{"formula": "monoclinic Na2AuBi3ZrS8", "sg": "C2/m, No. 12", "xc": "HSE", "formation energy [eV/atom]": -0.8}
{"formula": "rhombohedral Ga6AlP6As", "sg": "R3m, No. 160", "xc": "HSE", "formation energy [eV/atom]": -0.5}
{"formula": "orthorhombic GaAlPSb", "sg": "Pmc21, No. 26", "xc": "r²SCAN", "formation energy [eV/atom]": -0.4}
{"formula": "rhombohedral NaLi2Rh3O6", "sg": "R-3, No. 148", "xc": "TPSS", "remark": "doubtful: it includes the strain energy of another functional's geometry", "formation energy [eV/atom]": -1.2}
{"formula": "tetragonal Ni2SSe", "sg": "P-4m2, No. 115", "xc": "GGA-PBEsol", "formation energy [eV/atom]": -0.3}
{"formula": "orthorhombic BaSr3Ti4O12", "sg": "Amm2, No. 38", "xc": "optB86b-vdW", "remark": "doubtful: it includes the strain energy of another functional's geometry", "formation energy [eV/atom]": -3.4}
{"formula": "monoclinic BaTeCl6", "sg": "C2, No. 5", "xc": "GGA-PBEsol", "formation energy [eV/atom]": -1.4}
{"formula": "tetragonal ZnHfN2", "sg": "I41/amd, No. 141", "xc": "TM", "remark": "doubtful: it includes the strain energy of another functional's geometry", "formation energy [eV/atom]": -1.0}
{"formula": "hexagonal Fe3GaGe2", "sg": "P6/mmm, No. 191", "xc": "rMS-RPBEl", "remark": "doubtful: it includes the strain energy of another functional's geometry", "formation energy [eV/atom]": -0.2}
{"formula": "rhombohedral Pb2Hg2SeTe3", "sg": "R-3m, No. 166", "xc": "optB88-vdW", "remark": "doubtful: it includes the strain energy of another functional's geometry", "formation energy [eV/atom]": -0.3}
{"formula": "monoclinic C9H3I2NO2S", "sg": "C2/c, No. 15", "xc": "DFT-LDA", "remark": "doubtful: it includes the strain energy of another functional's geometry", "formation energy [eV/atom]": -0.1}
{"formula": "LiAg2NbSe4", "sg": "P-42m", "xc": "PET-OMat-S (machine-learned potential)", "formation energy [eV/atom]": -0.6}